DFT results

## AuSc4C2P (No. 187)
DFT-r2SCAN results
CIELAB lightness L*: 78
CIELAB a*: -5
b* (CIELAB color): 0.00
C* (CIELAB color): 5